Computed values

Compound  Space group  Theory  Maximum absolute local magnetic moment on Mn (atomic-sphere integration) [μ_B]
Mn$_5$O$_8$V  C2/m, monoclinic  hybrid DFT (HSE06)  4.25